DFT results

Q: What does r2SCAN with spin–orbit coupling give for electrons in SrMg2O3 (space group Immm)?
A: The Seebeck coefficient at 300 K and a carrier concentration of 1e+18 cm⁻³ is -385 uV/K, the Seebeck coefficient at 300 K and a carrier concentration of 1e+19 cm⁻³ is -196 uV/K and the Seebeck coefficient at 300 K and a carrier concentration of 1e+20 cm⁻³ is -61 uV/K.

Q: What does r2SCAN with spin–orbit coupling give for holes in ZnMoO4 (space group P2/c)?
A: The Seebeck coefficient at 300 K and a carrier concentration of 1e+18 cm⁻³ is 748 uV/K, the Seebeck coefficient at 300 K and a carrier concentration of 1e+19 cm⁻³ is 550 uV/K, the Seebeck coefficient at 300 K and a carrier concentration of 1e+20 cm⁻³ is 354 uV/K and the Seebeck coefficient at 300 K and a carrier concentration of 1e+21 cm⁻³ is 166 uV/K.

Task: estimate the HSE06 with spin–orbit coupling result for holes in barium silver sulfide BaAg2S2 (space group P-3m1, trigonal).
Answer: Seebeck coefficient at 300 K and a carrier concentration of 1e+18 cm⁻³ 548 uV/K, Seebeck coefficient at 300 K and a carrier concentration of 1e+19 cm⁻³ 353 uV/K, Seebeck coefficient at 300 K and a carrier concentration of 1e+20 cm⁻³ 183 uV/K and Seebeck coefficient at 300 K and a carrier concentration of 1e+21 cm⁻³ 85 uV/K

Q: What does r2SCAN with spin–orbit coupling give for conduction electrons in barium silver sulfide Ba3Ag2S4 (space group C2/m, monoclinic)?
A: The Seebeck coefficient at 300 K and a carrier concentration of 1e+18 cm⁻³ is -378 uV/K, the Seebeck coefficient at 300 K and a carrier concentration of 1e+19 cm⁻³ is -198 uV/K, the Seebeck coefficient at 300 K and a carrier concentration of 1e+20 cm⁻³ is -108 uV/K and the Seebeck coefficient at 300 K and a carrier concentration of 1e+21 cm⁻³ is -24 uV/K.

Q: What does r2SCAN with spin–orbit coupling give for holes in barium gallium oxide Ba3Ga2O6 (space group I4/mmm, tetragonal)?
A: The Seebeck coefficient at 300 K and a carrier concentration of 1e+18 cm⁻³ is 594 uV/K, the Seebeck coefficient at 300 K and a carrier concentration of 1e+19 cm⁻³ is 396 uV/K, the Seebeck coefficient at 300 K and a carrier concentration of 1e+20 cm⁻³ is 209 uV/K and the Seebeck coefficient at 300 K and a carrier concentration of 1e+21 cm⁻³ is 73 uV/K.

Task: estimate the HSE06 with spin–orbit coupling result for electrons in CaBiO3 (space group R3) (remark: The electrons are so heavy that they may hop rather than move in bands, which the calculation assumes).
Answer: Seebeck coefficient at 300 K and a carrier concentration of 1e+18 cm⁻³ -772 uV/K, Seebeck coefficient at 300 K and a carrier concentration of 1e+19 cm⁻³ -574 uV/K, Seebeck coefficient at 300 K and a carrier concentration of 1e+20 cm⁻³ -376 uV/K and Seebeck coefficient at 300 K and a carrier concentration of 1e+21 cm⁻³ -180 uV/K

Q: What does r2SCAN with spin–orbit coupling give for holes in SnNS (space group P2_1/c, monoclinic)?
A: The Seebeck coefficient at 300 K and a carrier concentration of 1e+18 cm⁻³ is 529 uV/K, the Seebeck coefficient at 300 K and a carrier concentration of 1e+19 cm⁻³ is 334 uV/K, the Seebeck coefficient at 300 K and a carrier concentration of 1e+20 cm⁻³ is 153 uV/K and the Seebeck coefficient at 300 K and a carrier concentration of 1e+21 cm⁻³ is 41 uV/K.

Task: estimate the r2SCAN with spin–orbit coupling result for conduction electrons in BaGeF6 (space group R-3m, rhombohedral).
Answer: Seebeck coefficient at 300 K and a carrier concentration of 1e+18 cm⁻³ -429 uV/K, Seebeck coefficient at 300 K and a carrier concentration of 1e+19 cm⁻³ -236 uV/K and Seebeck coefficient at 300 K and a carrier concentration of 1e+20 cm⁻³ -82 uV/K

Q: What does r2SCAN with spin–orbit coupling give for holes in MgKBO3 (space group P2_13, cubic) (remark: The holes are so heavy that they may hop rather than move in bands, which the calculation assumes)?
A: The Seebeck coefficient at 300 K and a carrier concentration of 1e+18 cm⁻³ is 791 uV/K, the Seebeck coefficient at 300 K and a carrier concentration of 1e+19 cm⁻³ is 593 uV/K, the Seebeck coefficient at 300 K and a carrier concentration of 1e+20 cm⁻³ is 394 uV/K and the Seebeck coefficient at 300 K and a carrier concentration of 1e+21 cm⁻³ is 190 uV/K.

Task: estimate the r2SCAN with spin–orbit coupling result for holes in Y3CuSnS7 (space group P63).
Answer: Seebeck coefficient at 300 K and a carrier concentration of 1e+18 cm⁻³ 555 uV/K, Seebeck coefficient at 300 K and a carrier concentration of 1e+19 cm⁻³ 359 uV/K, Seebeck coefficient at 300 K and a carrier concentration of 1e+20 cm⁻³ 178 uV/K and Seebeck coefficient at 300 K and a carrier concentration of 1e+21 cm⁻³ 39 uV/K

Task: estimate the HSE06 with spin–orbit coupling result for conduction electrons in pyrite-type RuS2.
Answer: Seebeck coefficient at 300 K and a carrier concentration of 1e+18 cm⁻³ -370 uV/K, Seebeck coefficient at 300 K and a carrier concentration of 1e+19 cm⁻³ -183 uV/K and Seebeck coefficient at 300 K and a carrier concentration of 1e+20 cm⁻³ -54 uV/K

Task: estimate the HSE06 with spin–orbit coupling result for electrons in ZnAlON (space group Pmc21).
Answer: Seebeck coefficient at 300 K and a carrier concentration of 1e+18 cm⁻³ -334 uV/K, Seebeck coefficient at 300 K and a carrier concentration of 1e+19 cm⁻³ -152 uV/K and Seebeck coefficient at 300 K and a carrier concentration of 1e+20 cm⁻³ -41 uV/K

Q: What does r2SCAN with spin–orbit coupling give for conduction electrons in AgSbS2O8 (space group R-3, rhombohedral)?
A: The Seebeck coefficient at 300 K and a carrier concentration of 1e+18 cm⁻³ is -449 uV/K, the Seebeck coefficient at 300 K and a carrier concentration of 1e+19 cm⁻³ is -256 uV/K, the Seebeck coefficient at 300 K and a carrier concentration of 1e+20 cm⁻³ is -95 uV/K and the Seebeck coefficient at 300 K and a carrier concentration of 1e+21 cm⁻³ is -27 uV/K.

Q: What does HSE06 with spin–orbit coupling give for conduction electrons in zinc aluminum boride ZnAl2B28 (space group P1, triclinic)?
A: The Seebeck coefficient at 300 K and a carrier concentration of 1e+18 cm⁻³ is -542 uV/K, the Seebeck coefficient at 300 K and a carrier concentration of 1e+19 cm⁻³ is -345 uV/K, the Seebeck coefficient at 300 K and a carrier concentration of 1e+20 cm⁻³ is -162 uV/K and the Seebeck coefficient at 300 K and a carrier concentration of 1e+21 cm⁻³ is -36 uV/K.

Task: estimate the HSE06 with spin–orbit coupling result for holes in platinum aluminum phosphide Pt5AlP (space group P4/mmm, tetragonal).
Answer: Seebeck coefficient at 300 K and a carrier concentration of 1e+18 cm⁻³ 0 uV/K, Seebeck coefficient at 300 K and a carrier concentration of 1e+19 cm⁻³ 0 uV/K, Seebeck coefficient at 300 K and a carrier concentration of 1e+20 cm⁻³ 1 uV/K and Seebeck coefficient at 300 K and a carrier concentration of 1e+21 cm⁻³ 6 uV/K

Task: estimate the r2SCAN with spin–orbit coupling result for electrons in Rb2Pd3S4 (space group Fmmm) (remark: The undoped crystal's own electrons and holes change the coefficient by 10 μV/K or more up to 10¹⁸ per cm³ at 900 K, and the second set's often at heavier doping and lower temperature too. Those values hang on the gap, and on giving electrons and holes the same relaxation time. r2SCAN usually makes a gap too narrow. HSE06 gives these bands a gap of 2.20 eV).
Answer: Seebeck coefficient at 300 K and a carrier concentration of 1e+18 cm⁻³ -622 uV/K, Seebeck coefficient at 300 K and a carrier concentration of 1e+19 cm⁻³ -425 uV/K, Seebeck coefficient at 300 K and a carrier concentration of 1e+20 cm⁻³ -239 uV/K and Seebeck coefficient at 300 K and a carrier concentration of 1e+21 cm⁻³ -88 uV/K